compound, space group, system, functional, remark, result
SnSiO4, "C2, No. 5", -, PBEsol, -, lowest zone-center optical phonon frequency (negative if imaginary) 41.14 1/cm
niobium dioxide, "I41/a, No. 88", -, r2SCAN, -, "calculated direct gap E_g,dir 0.801 eV"
Li2Al2Se3Te, "C2, No. 5", -, PBE, -, density ρ 3.531 g cm⁻³; mean nearest-neighbour (NN) spacing 2.487 Å; unit cell dimension a 12.53 Å; unit-cell parameter b 5.996 Å; lattice parameter c 6.113 Å; β (conventional cell) 117.7 degrees
SnI2, -, "sheet, on the lattice of PbI2", HSE06, -, "calculated direct gap E_g,dir 3.048 eV"
PbSi2C2Sn, "Imm2, No. 44", -, PBEsol, -, DOS near E_F (about ±0.2 eV) 0.258 states/eV per atom
Zr2TiN3, P21/m, "+2% biaxial strain in the (010) plane, other dimensions held", r2SCAN, -, DOS near E_F (about ±0.4 eV) 0.373 states/eV per atom
MoSeTe, "P-6m2, No. 187", -4.5% equibiaxial strain in (0001), r2SCAN+D3(BJ), -, out-of-plane strain ε_⊥ for the (0001) orientation 2.169 %
BaInBO3F2, "P-62c, No. 190", -, r2SCAN, without LO-TO splitting, highest optical phonon frequency at Γ 1280 1/cm